Calculated properties

At the r²SCAN level, a Ga atom (bonded to 5 O; 1.98 Å from the defect) at an O vacancy (charge +2; the missing O was bonded to 1 In, 1 Ga and 2 Zn; nearest metals Ga at 2.0 Å, Zn at 2.1 Å, Zn at 2.2 Å, In at 2.4 Å and Ga at 3.5 Å) in am-InGaZnO4 (remark: not checked against measurements; a learned potential made the glass; without the cell's charged background, about 0.2 eV higher per unit of positive charge; with the core hole its sign may differ) shows an initial-state Ga 1s binding energy relative to the average for gallium in the defect-free film of 0.56 eV and an initial-state Ga 1s core-level binding energy shift relative to the same atom in the defect-free structure of 0.51 eV.